Within LAK on r²SCAN geometries, an O atom (bonded to 2 Ga and 1 Zn; 3.15 Å from the defect) at interstitial H (charge -1; as a hydroxyl; nearest metals Ga at 2.5 Å, Zn at 2.6 Å, Zn at 2.8 Å, Zn at 2.8 Å and Ga at 3.1 Å) in amorphous gallium zinc oxide with an atomic Ga:Zn ratio of 1:1 (remark: such values missed their lab check; a learned potential made the glass; metals trap two of the electrons; includes a lasting rearrangement of the glass) is found to have a quadrupole coupling C_Q of ¹⁷O of 5.36 MHz.
Within HSE06 on r²SCAN geometries, an O atom (bonded to 1 In, 1 Ga and 1 Zn; 3.99 Å from the defect) at two interstitial H from a split H2 (charge 0; as one H on metal and a hydroxyl; the metals nearest to either H are Zn at 1.7 Å, Zn at 1.8 Å, Zn at 2.2 Å, In at 2.6 Å and In at 2.8 Å) in amorphous InGaZnO_x (In/Ga/Zn molar ratio 2/1/3) (remark: such values missed their lab check; a learned potential made the glass) is found to have a quadrupole coupling C_Q of ¹⁷O of 4.98 MHz.
An O atom (bonded to 1 In and 2 Ga; 2.37 Å from the defect) at an O vacancy holding one H (charge +1; as H on metal; the missing O was bonded to 3 Ga; nearest metals Ga at 1.5 Å, Ga at 1.9 Å, Ga at 3.4 Å, Ga at 3.6 Å and Ga at 3.6 Å) in amorphous indium gallium oxide with an atomic In:Ga ratio of 1:5 was studied in LAK on r²SCAN geometries (remark: such values missed their lab check; a learned potential made the glass; includes a lasting rearrangement of the glass), where its quadrupole coupling C_Q of ¹⁷O equals 4.04 MHz.
Within r²SCAN with semicore states, an O atom (bonded to 3 Ga at 1.86 to 1.96 Å) in amorphous gallium zinc oxide with an atomic Ga:Zn ratio of 5:1 (non-defective cell, melt-quench realization 7) (remark: such values missed their lab check; a learned potential made the glass) is found to have a quadrupole coupling C_Q of ¹⁷O of 6.98 MHz.
Within DFT (r2SCAN), an O atom (bonded to 4 In; 3.66 Å from the defect) at interstitial H (charge -1; as a hydroxyl; nearest metals Ga at 2.5 Å, In at 2.7 Å, In at 2.8 Å, In at 3.0 Å and In at 3.1 Å) in amorphous indium gallium oxide with an atomic In:Ga ratio of 2:1 (remark: such values missed their lab check; a learned potential made the glass; it may ionize in a larger cell; metals trap two of the electrons, and in HSE06 such forms are almost never as stable as charge +1; includes a lasting rearrangement of the glass) is found to have a quadrupole coupling C_Q of ¹⁷O of 1.76 MHz and a field-gradient asymmetry η of 0.10.
Within HSE06 on r²SCAN geometries, an O atom (bonded to 3 Zn; 3.46 Å from the defect) at an O vacancy (charge +2; the missing O was bonded to 1 Ga and 3 Zn; nearest metals Ga at 2.0 Å, Zn at 2.1 Å, Zn at 2.7 Å, Zn at 2.8 Å and Ga at 3.4 Å) in amorphous InGaZnO_x (In/Ga/Zn molar ratio 1/3/6) (remark: such values missed their lab check; a learned potential made the glass) is found to have a quadrupole coupling C_Q of ¹⁷O of 4.47 MHz.
Within DFT (r2SCAN), an O atom (bonded to 1 In, 1 Ga and 2 Zn; 3.93 Å from the defect) at interstitial H (charge +1; as a hydroxyl; nearest metals In at 2.5 Å, In at 2.6 Å, Ga at 2.9 Å, In at 3.2 Å and In at 3.5 Å) in low-density amorphous InGaZnO4 (5.53 g/cm³) (remark: such values missed their lab check; a learned potential made the glass) is found to have a quadrupole coupling C_Q of ¹⁷O of 2.57 MHz and a field-gradient asymmetry η of 0.30.
Within HSE06 on r²SCAN geometries, an O atom (bonded to 1 In, 1 Ga and 1 Zn; 3.09 Å from the defect) at an O vacancy with one H 3.4 Å away (charge -1; as H on metal; the missing O was bonded to 1 Ga and 3 Zn; the metals nearest to the vacant site are Zn at 1.5 Å, Ga at 1.6 Å, Zn at 2.8 Å, Zn at 3.3 Å and Zn at 3.4 Å) in amorphous InGaZnO_x (In/Ga/Zn molar ratio 1/1/2) (remark: such values missed their lab check; a learned potential made the glass; metals trap two of the electrons, and in HSE06 such forms are almost never as stable as charge +1) is found to have a quadrupole coupling C_Q of ¹⁷O of 4.11 MHz.
An O atom (bonded to 1 Ga and 2 Zn at 1.81 to 2.01 Å) in amorphous Ga-Zn oxide (Ga:Zn = 2:1) (defect-free, quenched sample 4) was studied in r²SCAN with semicore states (remark: such values missed their lab check; a learned potential made the glass), where its quadrupole coupling C_Q of ¹⁷O equals 5.44 MHz.
Within HSE06 on r²SCAN geometries, an O atom (bonded to 1 In and 2 Ga; 2.96 Å from the defect) at an O vacancy holding two H (charge +2; as one H on metal and a hydroxyl; the missing O was bonded to 1 In, 1 Ga and 1 Zn; nearest metals Ga at 2.0 Å, In at 2.2 Å, Zn at 2.2 Å, Ga at 3.2 Å and Ga at 3.8 Å) in amorphous InGaZnO_x (In/Ga/Zn molar ratio 1/4/1) (remark: such values missed their lab check; a learned potential made the glass) is found to have a quadrupole coupling C_Q of ¹⁷O of 5.33 MHz.
Within LAK on r²SCAN geometries, an O atom (bonded to 1 In and 3 Zn at 1.95 to 2.25 Å) in amorphous indium zinc oxide with an atomic In:Zn ratio of 1:3 (non-defective cell, melt-quench realization 7) (remark: such values missed their lab check; a learned potential made the glass) is found to have a quadrupole coupling C_Q of ¹⁷O of -2.55 MHz.
Within LAK on r²SCAN geometries, an O atom (bonded to 2 In and 1 Ga; 2.78 Å from the defect) at an O vacancy with one H 2.0 Å away (charge -1; as H on metal; the missing O was bonded to 3 In; the metals nearest to the vacant site are In at 1.7 Å, In at 1.7 Å, In at 2.2 Å, Ga at 3.6 Å and Ga at 3.6 Å) in amorphous InGaZnO_x (In/Ga/Zn molar ratio 3/1/2) (remark: such values missed their lab check; a learned potential made the glass; metals trap two of the electrons, and in HSE06 such forms are almost never as stable as charge +1) is found to have a quadrupole coupling C_Q of ¹⁷O of 4.24 MHz.
Within LAK on r²SCAN geometries, an O atom (bonded to 2 In and 1 Ga; to 1 In and 2 Ga without the defect; 1.81 Å from the defect) at an O vacancy with one H 3.7 Å away (charge -1; as H on metal; the missing O was bonded to 1 In and 2 Ga; the metals nearest to the vacant site are In at 1.5 Å, In at 2.0 Å, In at 2.4 Å, In at 3.3 Å and Ga at 3.3 Å) in amorphous indium gallium oxide with an atomic In:Ga ratio of 1:1 (remark: such values missed their lab check; a learned potential made the glass; it may ionize in a larger cell; metals trap two of the electrons, and in HSE06 such forms are almost never as stable as charge +1) is found to have a quadrupole coupling C_Q of ¹⁷O of 4.90 MHz.
Within LAK on r²SCAN geometries, an O atom (bonded to 5 Zn at 1.93 to 2.16 Å) in amorphous indium zinc oxide with an atomic In:Zn ratio of 1:2 (non-defective cell, melt-quench realization 4) (remark: such values missed their lab check; a learned potential made the glass) is found to have a quadrupole coupling C_Q of ¹⁷O of 2.84 MHz.
Within HSE06 on r²SCAN geometries, an O atom (bonded to 3 Ga; 2.61 Å from the defect) at interstitial H (charge -1; as a hydroxyl; nearest metals In at 2.7 Å, In at 2.9 Å, Ga at 3.1 Å, Ga at 3.2 Å and In at 3.2 Å) in amorphous In-Ga-Zn oxide (In:Ga:Zn = 1:2:1) (remark: such values missed their lab check; a learned potential made the glass; metals trap two of the electrons, and in HSE06 such forms are almost never as stable as charge +1; includes a lasting rearrangement of the glass) is found to have a quadrupole coupling C_Q of ¹⁷O of 5.48 MHz.
An O atom (bonded to 3 In; to 4 In without the defect; 1.76 Å from the defect) at an O vacancy (charge +2; the missing O was bonded to 4 In and 1 Zn; nearest metals Zn at 2.3 Å, In at 2.4 Å, In at 2.4 Å, In at 2.5 Å and In at 2.8 Å) in amorphous indium zinc oxide with an atomic In:Zn ratio of 2:1 was studied in DFT (r2SCAN) (remark: such values missed their lab check; a learned potential made the glass; includes a lasting rearrangement of the glass), where its quadrupole coupling C_Q of ¹⁷O equals 3.87 MHz and its field-gradient asymmetry η equals 0.51.
An O atom (bonded to 2 In and 1 Ga; 3.58 Å from the defect) at interstitial H (charge -1; as a hydroxyl; nearest metals In at 2.4 Å, Ga at 2.6 Å, In at 2.6 Å, In at 2.7 Å and In at 2.8 Å) in amorphous indium gallium oxide with an atomic In:Ga ratio of 3:1 was studied in LAK on r²SCAN geometries (remark: such values missed their lab check; a learned potential made the glass; it may ionize in a larger cell; metals trap two of the electrons, and in HSE06 such forms are almost never as stable as charge +1), where its quadrupole coupling C_Q of ¹⁷O equals 3.92 MHz.
Within DFT (r2SCAN), an O atom (bonded to 1 Ga and 2 Zn; 2.81 Å from the defect) at an O vacancy holding two H (charge 0; as two H on metals; the missing O was bonded to 1 Ga and 3 Zn; nearest metals Ga at 1.8 Å, Zn at 2.0 Å, Zn at 2.7 Å, Zn at 2.8 Å and Zn at 3.1 Å) in amorphous gallium zinc oxide with an atomic Ga:Zn ratio of 1:5 (remark: such values missed their lab check; a learned potential made the glass) is found to have a quadrupole coupling C_Q of ¹⁷O of 4.94 MHz and a field-gradient asymmetry η of 0.52.
An O atom (bonded to 3 In and 1 Zn; 2.55 Å from the defect) at an O vacancy holding one H (charge +1; as H on metal; the missing O was bonded to 2 In and 1 Ga; nearest metals In at 1.9 Å, In at 2.1 Å, Ga at 2.7 Å, Ga at 3.1 Å and Ga at 3.4 Å) in amorphous InGaZnO_x (In/Ga/Zn molar ratio 3/2/1) was studied in LAK on r²SCAN geometries (remark: such values missed their lab check; a learned potential made the glass; the sign means little, as η is near 1), where its quadrupole coupling C_Q of ¹⁷O equals -2.14 MHz.
An O atom (bonded to 2 In and 2 Zn; 3.37 Å from the defect) at interstitial H (charge +1; as a hydroxyl; nearest metals Ga at 2.5 Å, In at 2.6 Å, In at 2.6 Å, In at 2.9 Å and In at 3.1 Å) in amorphous InGaZnO_x (In/Ga/Zn molar ratio 5/1/3) was studied in DFT (r2SCAN) (remark: such values missed their lab check; a learned potential made the glass), where its quadrupole coupling C_Q of ¹⁷O equals 2.50 MHz and its field-gradient asymmetry η equals 0.10.
Within LAK on r²SCAN geometries, an O atom (bonded to 4 Zn; 3.52 Å from the defect) at interstitial H (charge -1; as a hydroxyl; nearest metals Zn at 2.2 Å, Zn at 2.3 Å, Zn at 2.4 Å, Zn at 2.4 Å and Zn at 2.5 Å) in amorphous indium zinc oxide with an atomic In:Zn ratio of 1:5 (remark: such values missed their lab check; a learned potential made the glass; metals trap two of the electrons, and in HSE06 such forms are almost never as stable as charge +1; includes a lasting rearrangement of the glass) is found to have a quadrupole coupling C_Q of ¹⁷O of 2.12 MHz.
Within DFT (r2SCAN), an O atom (bonded to 3 Ga; 3.74 Å from the defect) at interstitial H (charge -1; as a hydroxyl; nearest metals Ga at 2.6 Å, Ga at 2.6 Å, Ga at 2.8 Å, Ga at 3.4 Å and Zn at 3.4 Å) in amorphous In-Ga-Zn oxide (In:Ga:Zn = 2:3:1) (remark: such values missed their lab check; a learned potential made the glass; it may ionize in a larger cell; metals trap two of the electrons, and in HSE06 such forms are almost never as stable as charge +1) is found to have a quadrupole coupling C_Q of ¹⁷O of 5.73 MHz and a field-gradient asymmetry η of 0.30.
An O atom (bonded to 2 In and 2 Zn; to 2 In and 1 Zn without the defect; 3.86 Å from the defect) at interstitial H (charge +1; as a hydroxyl; nearest metals In at 2.6 Å, In at 2.7 Å, Ga at 2.7 Å, In at 2.8 Å and In at 3.0 Å) in amorphous InGaZnO_x (In/Ga/Zn molar ratio 2/1/2) was studied in HSE06 on r²SCAN geometries (remark: such values missed their lab check; a learned potential made the glass), where its quadrupole coupling C_Q of ¹⁷O equals 3.94 MHz.
An O atom (bonded to 1 Ga and 2 Zn; 2.95 Å from the defect) at interstitial H (charge -1; as a hydroxyl; nearest metals Zn at 2.5 Å, Ga at 2.5 Å, Zn at 2.6 Å, Ga at 2.7 Å and Zn at 2.8 Å) in amorphous Ga-Zn oxide (Ga:Zn = 1:2) was studied in DFT (r2SCAN) (remark: such values missed their lab check; a learned potential made the glass; it may ionize in a larger cell; metals trap two of the electrons, and in HSE06 such forms are almost never as stable as charge +1; the sign means little, as η is near 1), where its quadrupole coupling C_Q of ¹⁷O equals -3.86 MHz and its field-gradient asymmetry η equals 1.
Within HSE06 on r²SCAN geometries, an O atom (bonded to 2 Ga and 1 Zn; 3.59 Å from the defect) at interstitial H (charge -1; as a hydroxyl; nearest metals Ga at 2.4 Å, Ga at 2.7 Å, Ga at 2.7 Å, In at 2.7 Å and In at 2.8 Å) in amorphous InGaZnO_x (In/Ga/Zn molar ratio 1/3/2) (remark: such values missed their lab check; a learned potential made the glass; metals trap two of the electrons, and in HSE06 such forms are almost never as stable as charge +1) is found to have a quadrupole coupling C_Q of ¹⁷O of 5.43 MHz.
An O atom (bonded to 3 In and 1 Zn; 2.61 Å from the defect) at interstitial H (charge -1; as H on metal; nearest metals In at 1.8 Å, Ga at 1.9 Å, Ga at 2.7 Å, Ga at 3.2 Å and In at 3.2 Å) in amorphous InGaZnO_x (In/Ga/Zn molar ratio 2/1/1) was studied in HSE06 on r²SCAN geometries (remark: such values missed their lab check; a learned potential made the glass; the structure isn't a minimum in HSE06; usually not the lowest form at this charge; includes a lasting rearrangement of the glass), where its quadrupole coupling C_Q of ¹⁷O equals 2.37 MHz.
An O atom (bonded to 1 In and 2 Ga; to 2 In and 1 Ga without the defect; 1.58 Å from the defect) at an O vacancy (charge +2; the missing O was bonded to 2 Ga; nearest metals Ga at 1.9 Å, Ga at 2.7 Å, Ga at 2.8 Å, In at 2.8 Å and Ga at 3.1 Å) in amorphous In-Ga oxide (In:Ga = 1:2) was studied in HSE06 on r²SCAN geometries (remark: such values missed their lab check; a learned potential made the glass), where its quadrupole coupling C_Q of ¹⁷O equals 5.07 MHz.
An O atom (bonded to 3 In and 1 Zn; 3.44 Å from the defect) at an O vacancy holding two H (charge +2; as one H on metal and a hydroxyl; the missing O was bonded to 3 In; nearest metals In at 2.1 Å, In at 2.1 Å, In at 2.2 Å, In at 3.0 Å and In at 3.5 Å) in amorphous InGaZnO_x (In/Ga/Zn molar ratio 4/1/1) was studied in LAK on r²SCAN geometries (remark: such values missed their lab check; a learned potential made the glass; the structure isn't a minimum in HSE06), where its quadrupole coupling C_Q of ¹⁷O equals -2.83 MHz.
An O atom (bonded to 3 In and 1 Ga; to 2 In and 1 Ga without the defect; 3.04 Å from the defect) at an O vacancy holding one H (charge -1; as H on metal; the missing O was bonded to 2 In and 2 Zn; nearest metals Zn at 1.7 Å, Zn at 1.9 Å, In at 2.4 Å, Zn at 2.5 Å and Ga at 3.2 Å) in amorphous In-Ga-Zn oxide (In:Ga:Zn = 3:1:1) was studied in LAK on r²SCAN geometries (remark: such values missed their lab check; a learned potential made the glass; it may ionize in a larger cell; metals trap two of the electrons, and in HSE06 such forms are almost never as stable as charge +1; includes a lasting rearrangement of the glass), where its quadrupole coupling C_Q of ¹⁷O equals 3.43 MHz.